Calculated properties

crystal & symmetry & case & theory & remark & result \\
\hline
reaction MoF$_6$(g) + 3/2 SiH$_4$(g) → Mo(s) + 3/2 SiF$_4$(g) + 3 H$_2$(g), per Mo atom deposited & - & - & r²SCAN+rVV10//rev-vdW-DF2 & this method missed its lab check, putting depositions too far uphill & electronic contribution to the reaction energy -6.76 eV; Gibbs reaction energy at 200 °C, all gases at 1 bar each -7.83 eV; Gibbs reaction energy at 300 °C, all gases at 1 bar each -8.04 eV; Gibbs reaction energy at 400 °C, all gases at 1 bar each -8.25 eV \\
the reaction Ti(NH)Cl2* + H* → Ti(NH)Cl* + HCl* on N/Ti-terminated TiN(100) & - & - & harmonic transition-state theory on r²SCAN+rVV10//rev-vdW-DF2 & the same calculation in rev-vdW-DF2 missed its lab check on barriers; the path may rise further; a much lower path may exist; only an estimate, as no saddle converged; a reactant or product has no intact minimum & log10(k$_f$/s⁻¹) at 200 °C, per site at unit coverages -17.9; log10(k$_f$/s⁻¹) at 300 °C, per site at unit coverages -12.8; log10(k$_f$/s⁻¹) at 400 °C, per site at unit coverages -9.1 \\
gaseous FeH2(CO)4 & - & name: tetracarbonyldihydridoiron & ωB97M-V//ωB97X-D3(BJ) & not checked against measurements; far from the other functionals & adiabatic EA with rearrangement of the anion 0.36 eV \\
the aqueous conversion of [SiO(C2H5O2)(OH)2]⁻ (tetrahedral, singlet, ligand bound by 1 alcohol O, protonated at alcohol O) to [Si(C2H5O2)(OH)4]⁻ (trigonal bipyramidal, singlet, ligand bound by 1 alcohol O, protonated at alcohol O) & - & balanced by liquid water; ligand, in any protonation state: ethylene glycol & LC-ωPBE-D3(BJ)/SMD//B3LYP-D4 with no outer waters & not checked against measurements & standard ΔG at 25 °C 24.8 kJ/mol \\
P at the Σ11 (113)[1-10] symmetric tilt grain boundary in fcc Cu & - & substituting for Cu, 4.72 solute atoms per nm² & r²SCAN & - & min. P-Cu interatomic distance, d$_{min}$ 2.37 angstrom; Bader charge of the P solute -0.54 e; normal expansion relative to the clean grain boundary 0.00 angstrom \\
Mg_Ti at the 180° domain wall parallel to (100) in the tetragonal phase of PbTiO$_3$ & - & coherently strained on SrTiO$_3$, defect in the -2 charge state at (0.5, 0.5, 0.5) of the non-polar reference cell, areal defect density on the wall 1/65 Å⁻² & PBEsol on r²SCAN+rVV10 geometries & not checked against measurements; uncorrected for its images' field, which can attract the wall & binding energy of the defect to the domain wall, positive for attraction 0.171 eV; magnitude of ΔE between the domains on either side of the wall 0.000 eV \\
reaction NH3* + Br* → NH2* + HBr* on Si-terminated ZrSi2(021) (axes c < a < b) & - & - & optB88-vdW//rev-vdW-DF2 & the same calculation in rev-vdW-DF2 missed its lab check & energy barrier measured from the isolated adsorbed reactants 1.35 eV \\
clean Ge(001)-(2×1) surface, ε$_{xx}$ = ε$_{yy}$ = −1.5% & - & reaction SiH4(g) → SiH3* + H* (dissociative adsorption) at the two atoms of one dimer (bare Ge and bare Ge), cell cross-section 2.48 nm² parallel to the surface & r²SCAN+rVV10 & - & length of the newly formed Si-Ge bond in the product 2.38 angstrom; length of the newly formed H-Ge bond in the product 1.54 angstrom \\
PF$_3$(ads) → PF$_2$(ads) + F(ads) on Si-terminated NiSi$_2$(111) & - & - & harmonic transition-state theory on r²SCAN+rVV10//rev-vdW-DF2 & the same calculation in rev-vdW-DF2 missed its lab check on barriers & log10 k$_f$(200 °C) in s⁻¹ 3.9; log10 k$_f$(300 °C) in s⁻¹ 5.4; log10 k$_f$(400 °C) in s⁻¹ 6.5; log10(k$_{rev}$/s⁻¹) at 300 °C, per site at unit coverages -4.0; log10 of the reactive sticking coefficient at 300 °C -7.5 \\
m-HfO$_2$($\bar{1}$11) surface without adsorbates & - & band of the skeletal bend at N bonded to two C and two Hf (mixed with the rock of CH3 bonded to N; the higher in wavenumber of 2 such; one mode per cell) at the reacting site after the step SiMe3(NMe2) → SiMe3* + NMe2*, cell covering 1.3 square nanometres & r²SCAN+rVV10 & such values missed their lab check in r2SCAN+rVV10; the product may have lower forms & harmonic wavenumber 545 cm^-1; harmonic wavenumber with deuterium substituted for hydrogen 464 cm^-1 \\
vapor-phase elimination of atomic O from MoO$_2$F to give MoOF & - & - & PBE0-D3(BJ)//ωB97X-D3(BJ) & not checked against measurements & bond dissociation energy (BDE) at 0 K 6.05 eV \\
Rh(CH$_2$CHCH$_2$)(CO)* dissociation into Rh(CH$_2$CHCH$_2$)* and CO* on the Al/Rh-terminated RhAl(110) surface & - & - & rev-vdW-DF2 & - & breaking Rh-C bond distance at the TS 2.52 angstrom; magnitude of the imaginary frequency at the transition state in the rigid-slab approximation 117 cm^-1; net QTAIM charge on the adsorbate in the transition state -1.27 e; ZPVE correction to the forward barrier height -0.05 eV \\
2H-molybdenum disulphide & P6$_3$/mmc & manganese dopant on a molybdenum site & r²SCAN+rVV10 with HSE06 band edges & a lower state may be missing; this method missed its lab check & most positive stable charge state 1 e \\
Zn and Ge co-doped wurtzite AlN (16.7% and 16.7% of cation sites, respectively) & - & fully relaxed, single Al$_{32}$Zn$_8$Ge$_8$N$_{48}$ SQS, single domain & r²SCAN & not checked against measurements & stiffness coefficient C11 369 GPa; stiffness coefficient C12 130 GPa; stiffness coefficient C13 99 GPa; stiffness coefficient C33 378 GPa; stiffness coefficient C44 105 GPa \\
the aqueous cleavage of the Ta-O bond of TaO(OH)2-OTaO(OH)2 (a cluster model of Ta2O5) by HBr & - & 3 further explicit waters, etchant at 1 mol/L, its parts already together, a path on which the metal first binds the new group & r²SCAN-D4/SMD//B3LYP-D4 & this method missed its lab check; includes the metal's uptake of water; the metal may hold too few waters; forms with a further bridge, which can be much lower, were left out & Gibbs free energy of association of the separated reactants into the reactant complex at 25 °C -82.5 kJ/mol; G$_{rel}$ of the 1st TS (forming Ta–Br bond, 25 °C, zero at separated reactants) -36.0 kJ/mol; G(intermediate) − G(separated reactants) at 25 °C (bond intact, new non-aqua ligand on the metal) -64.6 kJ/mol; Gibbs free energy change ΔG on going from the separated reactants to the second TS (Ta–O scission) at 25 °C -30.4 kJ/mol; ΔG(separated reactants → product complex) at 25 °C -46.8 kJ/mol \\
gaseous TaCl4(NMe2) & - & name: tetrachloro(dimethylamido)tantalum & binary-encounter-Bethe (BEB) theory on Hartree-Fock orbitals with an ωB97M-V threshold & not checked against measurements; Hartree-Fock's electronic state may differ from DFT's & total ionisation cross section σ$_{ion}$ for 10 eV electrons 0.0303 Å²; total ionisation cross section σ$_{ion}$ for 12 eV electrons 0.339 Å²; total ionisation cross section σ$_{ion}$ for 15 eV electrons 2.33 Å²; total ionisation cross section σ$_{ion}$ for 20 eV electrons 7.66 Å²; total ionisation cross section σ$_{ion}$ for 30 eV electrons 15.2 Å²; total ionisation cross section σ$_{ion}$ for 50 eV electrons 21.5 Å² \\
InGaZnO4 (R3m) with Ce on 25% of the Ga sites (3.1×10²¹ cm⁻³) & - & crystal with Ga and Zn in separate layers, periodic array of neutral dopants, at the undoped r2SCAN lattice, no spin-orbit coupling & LAK on r²SCAN geometries & not checked against measurements; dopant states pin the Fermi level, so the carrier count is an estimate & E$_F$ relative to the CB edge (undoped host, rigid bands, equal number of added electrons) 0.680 eV; g(E$_F$) of the undoped host in the rigid-band model at equal electron concentration 1e+21 per eV per cm³ \\
pentatitanium trisilicide & P6$_3$/mcm & (0001) slab, outer planes as cut: Ti3Si3/Ti2/Ti3Si3/Ti2 at depths of 0.0/1.3/2.6/3.8 Å & RPBE//rev-vdW-DF2 & not checked against measurements & specific surface energy (at mid-range chemical potentials) 1.73 J/m² \\
amorphous InGaZnO4 (cooled at 3 K/ps) & - & O atom (neighbours Ga at 1.80 Å (which has 4 O), Zn at 1.94 Å (4 O), Zn at 1.95 Å (4 O)), defect-free, quenched sample 1 & r²SCAN & not checked against measurements; a learned potential made the glass & initial-state O 1s binding energy relative to the average for oxygen in the defect-free film -0.43 eV \\
Rh atom dissolved interstitially in amorphous Ni$_{50}$Zr$_{50}$ & - & relaxed from the largest voids, site-averaged & PBEsol on r²SCAN geometries & the same calculation in r2SCAN missed its lab check; a learned potential made the glass; single hops understate the barrier to diffusion & E$_m$ of the easiest single hop 0.89 eV \\
Si(100)-(2×1), with one Cl on each dimer atom & - & etch step (*Si)2(*SiCl)Si• + FNO(g) → (*Si)2(*SiCl)SiF + NO(g) (the dangling bond taking F from FNO), 1.18 nm² cell & rev-vdW-DF2//r²SCAN+rVV10 & r2SCAN+rVV10 missed its lab check on barriers; no saddle was found; semilocal DFT tends to lower or remove radicals' barriers & max(E$_{later}$ − E$_{earlier}$) over all pairs of states on the reaction pathway, desorption included 0.11 eV \\
bare (111) face of platinum & - & full inhibitor layer of butanal (bound by butanal → C4H7O* + ½ H2), 5.4 molecules per nm² in a 1.67 nm² surface cell & RPBE//r²SCAN+rVV10 & r2SCAN+rVV10 missed its lab check on layers' densities and losses & average reaction energy per molecule 0.22 eV; reaction energy of putting back the most weakly held molecule 1.42 eV \\
bulk GaN (P63mc) in which oxygen occupies 6.25% of the nitrogen positions (impurity density 2.7×10²¹ cm⁻³) & - & periodic neutral impurities, r2SCAN lattice of the undoped host, spin-orbit coupling neglected & LAK on r²SCAN geometries & not checked against measurements & computed band gap of the pristine host 2.704 eV \\
CuAu-ordered GaAlAs2 & P-4m2 & C on Al's site, an ordered alloy & HSE & this method missed its lab check & most positive stable charge state 1 e; lower end of the stable charge-state range -1 e \\